With r2SCAN+rVV10, we obtain for LiLa$_2$FeO$_6$ (lithium lanthanum iron oxide) (R-3, no. 148) a calculated energy gap of 1.43 eV.